Computed values

the gas-phase dissociation TeHCl⁻ → TeCl⁻ + H | ωB97M-V//ωB97X-D3(BJ) (remark: not checked against measurements) | E_diss at 0 K 1.95 eV
HfCl₄ adsorbed on H-terminated Si(110), with one H on each top Si atom, molecularly adsorbed at 0.80 per nm² | RPA+rSE@PBEsol//r²SCAN+rVV10 (remark: not checked against measurements) | E_ad (negative values indicate attraction to the surface) -0.38 eV
amorphous In-Ga-Zn oxide (In:Ga:Zn = 1:3:6), Zn atom (bonded to 4 O at 1.95 to 2.07 Å), defect-free, quenched sample 3 | LAK on r²SCAN geometries (remark: such values missed their lab check; a learned potential made the glass) | ⁶⁷Zn C_Q 28.5 MHz
free pair of neutral nitrogen and arsenic atoms, in the lowest electronic state located | scalar-relativistic r²SCAN | ε_HOMO(R = 1.5 Å) -7.61 eV
a free-standing (110) film of 8 cation layers cut from monoclinic (P21/c) ZrO2, at +1.5% biaxial strain, bare | r²SCAN+rVV10 (remark: the same calculation in HSE06 missed its lab check; the k-mesh can miss a band edge) | ionisation energy I from bulk E_v (mean of top and bottom faces) 6.06 eV
WC (P-6m2), Hᵢ, at 1 bar H₂, assuming no compound formation | r2SCAN meta-GGA (remark: not checked against measurements) | log₁₀ solubility of H (H/host atomic ratio) at 100 °C -13.1 | log₁₀ solubility of H (H/host atomic ratio) at 400 °C -8.9 | log₁₀ solubility of H (H/host atomic ratio) at 800 °C -7.0
ring-C5 adsorbed on Mo(110), ring-C5: a ring of bare carbon atoms | r²SCAN+rVV10//rev-vdW-DF2 (remark: the same calculation in rev-vdW-DF2 missed its lab check) | formation energy relative to CH₄(g) and H₂(g) 7.72 eV
InP (F-43m), O on P's site at the coherent twin boundary on (111), a rotation twin, charge +1 | HSE06 on r²SCAN geometries (VASP) (remark: not checked against measurements; uncertain by about 0.005 eV from the potential step across the fault) | dopant segregation energy at the site closest to the fault plane, taken from the side of the polar fault with the lower dopant energy, negative values meaning segregation is favored -0.031 eV
pristine Cu(111), reaction MoCl5 → MoCl4* + Cl* at a full inhibitor layer of butylphosphonic acid (bound by BuPO3H2 → PC4H10O3* + ½ H2; 5.4 per nm²), 1.48 nm² periodic slab, gas held at 10 Pa | transition-state theory on optB88-vdW//r²SCAN+rVV10 (remark: not checked against measurements; a higher saddle may lie on the way; a lower path may exist; from a constrained structure, not a true saddle; the inhibitors move aside, over an unknown barrier; the top may be a constrained point on the way into the layer; with estimated vibrations) | log10 of the rate constant of the reverse reaction in s⁻¹ at 400 °C 4.7
2H-MoSe₂, Fᵢ | r²SCAN+rVV10 with HSE06 band edges (remark: a lower state may be missing) | highest stable charge state 0.00 e | lowest charge state that is stable -1 e
adsorbate-free monoclinic HfO₂(001) surface, ordered monolayer of the carboxylic acid C9H18O2 (R-COOH → RCOO* + H*, R = octyl, H* on a surface anion), 3.79 molecules/nm², 1 per cell | optB88-vdW on rev-vdW-DF2 geometries (remark: this kind of calculation missed its lab check; such changes were mostly too negative; includes a rearrangement of the surface) | surface-dipole contribution to the work function change on coating (vacuum-level step, no band bending) -1.94 eV
the reaction C2H6* → 2 CH3* on Si-terminated NiSi2(111) | harmonic transition-state theory on rev-vdW-DF2 (remark: this method missed its lab check on barriers) | log10(k_f/s⁻¹) at 200 °C -9.8 | log10(k_f/s⁻¹) at 300 °C -5.9 | log10(k_f/s⁻¹) at 400 °C -3.1 | log₁₀(k_−1/s⁻¹), reverse step, per site with θ = 1 for each reacting adsorbate, T = 300 °C -13.7 | log10 of the reactive sticking probability at 300 °C -18.2
cubic In₂O₃ (Ia-3) doped with 1.9×10²¹ cm⁻³ Ti (6.25% of the In sites), periodic neutral impurity centers of point group 2, first coordination shell of 6 O, pristine r2SCAN lattice vectors, non-SOC calculation | r2SCAN meta-GGA (remark: the same calculation in HSE06 missed its lab check; another form is close in energy, and other methods may prefer it; the mass is rough, as the band is strongly mixed) | electron effective mass from the plasma frequency 0.618 mₑ | unscreened plasma frequency 2.06 eV
a-Al₂O₃ with an OH site density of 7.2 sites/nm², reaction O-[C4H12NSi]* + MoO2Br2 → O-MoOBr2(O[C4H12NSi])* at a full inhibitor layer of bis(dimethylamino)dimethylsilane (bound by SiMe2(NMe2)2 + H* → SiC4H12N* + C2H7N; 1.8 per nm²), less one molecule per cell,, 1.11 nm² periodic slab, gas held at 10 Pa | transition-state theory on HSE06-D3(BJ)//r²SCAN+rVV10 (remark: not checked against measurements; an unconfirmed saddle; one patch of a glass that a learned potential made; other bonds change too; the slab has a lower form; with estimated vibrations) | base-10 logarithm of the unimolecular rate constant from the adsorbed state in s⁻¹ at 400 °C 0.7
N DB with two Si back bonds near the Si₃N₄/Al₀.₂₅Ga₀.₇₅N interfaces on the polar faces, 3.3 Å into the amorphous Si3N4 from interface 1, the metal face, (0001), of Al0.25Ga0.75N against Si3N4, total charge 0, reaction: N• + H2 → N-H + H | LC-ωPBE (remark: one path at one site in one model; not checked against measurements) | energy of the initial state with respect to the neutral dangling bond plus free H₂ 0.49 eV | relative energy of the transition state (zero: separated neutral dangling bond and H₂ gas molecule) 0.82 eV | final-state energy on the reaction path, measured from the unreacted neutral dangling bond and isolated H₂ -0.21 eV | reaction energy ΔE_r with non-interacting reactants and non-interacting products -0.40 eV
β-Si₃N₄ (0001) facet functionalized with NH₂ at 6.0/nm² and NH at 6.0/nm², surface N atom (bonded to 2 H and Si, and to Si of the adsorbate; level with the adsorbate-free surface's top heavy atom) beside intact adsorbed SiF4, at a coverage of 0.67/nm² | PBEsol ΔSCF on r²SCAN+rVV10 geometries (remark: its lab check passed, but had no case like this) | nitrogen 1s ionisation energy referred to the adsorbate-free surface's vacuum level after calibration against a single measured line 403.81 eV | N 1s binding energy shift relative to the substrate peak 3.26 eV
CNH₂* → CNH* + H* on the Al-terminated Al₃Ta(110) surface | harmonic transition-state theory on optB88-vdW//rev-vdW-DF2 (remark: the same calculation in rev-vdW-DF2 missed its lab check on barriers) | log10(k_f/s⁻¹) at 200 °C 2.3 | log10(k_f/s⁻¹) at 300 °C 4.3 | log10(k_f/s⁻¹) at 400 °C 5.7
Al7BN8 (Cm), C on B's site, an ordered alloy | HSE06 hybrid DFT (remark: this method missed its lab check on levels) | emission FWHM at room temperature for hole capture in charge state 0 0.70 eV
α-cristobalite SiO2(101) with 4.9 single silanols per nm², O atom (in Cl3HOW; bonded to H and W) of the adsorbed product of the step O-WCl4* + H2O → O-WCl3(OH)* + HCl (earlier: WCl5 binds at O-H and loses Cl as HCl), coverage 0.61 per nm² | r²SCAN on r²SCAN+rVV10 geometries (remark: the product may have lower forms) | ground-state partial charge on O from Bader analysis -1.11 e
a 5-atom Ni cluster on θ-TaN(0001), with a full layer of NH in the places of the next N, lowest form found, unreacted with the surface | r²SCAN+rVV10 (remark: this method missed its lab check; a lower flat form between the capping groups may have been missed; a much lower form may have been missed; rests on an intact structure that is metastable against reacting with the surface; the program warned about an electronic state; the slab's magnetism may be an artefact; a cluster changed between flat and heaped in this method; the flat form may be barely stable, or a saddle; an idealized termination) | cluster binding energy per atom vs. separated adatoms on the surface (positive = bound) 0.24 eV | reaction energy for cluster(N) → cluster(N−1) + isolated adatom, all adsorbed -0.07 eV | energy per atom relative to the bulk metal 1.96 eV | per-atom atomisation energy of the adsorbed cluster into gas-phase atoms, leaving the clean slab 2.89 eV | fragmentation energy, N → 3 + 2 atoms, both fragments adsorbed 1.24 eV
InGaZnO₄ (amorphous), O atom (of a hydroxyl; neighbours Ga at 1.89 Å (which has 4 O), In at 2.25 Å (6 O); H at 0.987 Å; 0.99 Å from the defect) at interstitial H (charge -1; as a hydroxyl; nearest metals Ga at 2.5 Å, Ga at 2.7 Å, In at 2.8 Å, Ga at 3.2 Å and Zn at 3.2 Å) | LAK ΔSCF on r²SCAN geometries (remark: a learned potential made the glass; it may ionize in a larger cell; metals trap two of the electrons, and in HSE06 such forms are almost never as stable as charge +1; includes a lasting rearrangement of the glass; without the cell's charged background, about 0.2 eV higher per unit of positive charge) | O 1s XPS binding energy shift vs. the mean over O atoms in the defect-free film 1.32 eV
gaseous GeCp2, name: bis(cyclopentadienyl)germanium | ωB97X-D3(BJ) | center-to-ligand d_min(Ge–C) 2.299 Å | maximum centre-to-ligand Ge–C distance 2.788 Å | Cg–Ge–Cg angle (Cg = Cp ring centroid) 151 °
diamond(100)(2×1) + 19.8 F/nm², adsorbed on the bare symmetric-dimer surface, reaction F(g) → F(surface), surface area of 1.01 nm² per cell | rev-vdW-DF2//r²SCAN+rVV10 (remark: r2SCAN+rVV10 missed its lab check on metals; a rebuilt layer, which a real surface needn't reach; r2SCAN+rVV10's magnetism here may be an artefact; this coverage is unstable against its neighbours, or a lower structure was missed) | mean energy change of the reaction on going from zero to this coverage -4.12 eV
Langmuir–Hinshelwood step Rh(CH₂CHCH₂)₃* + O* → Rh(CH₂CHCH₂)₂* + CH₂CHCH₂O* on the (111) surface of Rh precovered with 10.2 O per nm², in-plane cell area 1.57 nm² | r²SCAN+rVV10//rev-vdW-DF2 (remark: the same calculation in rev-vdW-DF2 missed its lab check on clean surfaces' barriers; only an estimate, as no saddle converged; the slab's lower magnetic state isn't used; the clean surface's cell may differ in width; the clean surface's value is doubtful; it binds differently on the clean surface) | transition-state energy relative to that on the clean surface, both referenced to the gas phase 1.63 eV
shorted BaTiO₃-based FeCAP (P4mm phase, (001) orientation) with V(001) electrodes, 17 cation planes thick, ending in TiO2, bcc V strained to fit the film, abrupt single-domain model, planes counted from the interface that the polarization points away from | r²SCAN+rVV10 (remark: not checked against measurements; the electrode is strained by up to 5.9%) | N(E_F) in cation plane 13 0.16 per eV per cation | N(E_F) in cation plane 14 0.0028 per eV per cation | N(E_F) in cation plane 15 0.22 per eV per cation | N(E_F) in cation plane 16 0.0077 per eV per cation | N(E_F) in cation plane 17 0.83 per eV per cation
Sc/F co-substituted anatase TiO₂ with 1 Sc on the Ti sublattice and 1 F on the O sublattice per 8 f.u., lowest arrangement found, stress-free, space group Cmm2, the ideal anatase cell's axes a ≤ b | PBEsol on r²SCAN+rVV10 geometries (remark: this method missed its lab check) | optical dielectric constant along the a axis 5.91 | optical dielectric constant along the b axis 6.37 | cc component of the high-frequency dielectric tensor ε_∞ 5.77
C40 NbGe₂, r2SCAN lattice parameters and atomic positions | GGA-PBEsol | mean Fermi velocity v_F 4.03 ×10⁵ m/s
reaction TiCl₄(g) + SiH₃N(CH₃)₂(g) → Ti(N(CH₃)₂)Cl₃(g) + SiH₃Cl(g) (ligand exchange) | CCSD(T)//ωB97X-D3(BJ) (remark: not checked against measurements) | enthalpy of reaction at 298 K -19.8 kJ/mol
V_O in a-Ga-Zn-O (Ga:Zn = 1:5), average over samples, Fermi energy at the conduction band bottom, with respect to ½O₂ | HSE06 hybrid DFT (remark: a learned potential made the glass; not checked against measurements) | ΔE_f of the most stable configuration among the sites, q = +2 2.82 eV | ΔE_f of the most stable configuration among the sites, q = 0 2.71 eV
Ni substituting for Te in free-standing monolayer 2H-MoTe₂ | HSE06 hybrid DFT (remark: such values missed their lab check) | (+1/0) level relative to the valence band maximum 0.26 eV | donor ionization energy (+1/0) 1.31 eV | vacuum-referenced (+1/0) charge transition level -4.96 eV | acceptor ionization energy (0/−1) 1.07 eV | (0/−1) level's depth below the conduction band minimum 0.50 eV | vacuum-referenced (0/-1) charge transition level -4.15 eV
the reaction CH2C(C)C(CH3)CO* → CHC(C)C(CH3)CO* + H* on Ru(10-15) | RPBE//rev-vdW-DF2 (remark: the barrier may be far too high, as the path may not begin at the reactant's lowest pose) | forward activation barrier from the adsorbed reactant 0.67 eV
S on Sn's site in free-standing monolayer 1T-SnS2 | r²SCAN+rVV10 (remark: such values missed their lab check) | (+2/0) level relative to the valence band maximum 0.03 eV | (+2/0) level's depth below the conduction band minimum 1.92 eV | vacuum-referenced (+2/0) charge transition level -7.08 eV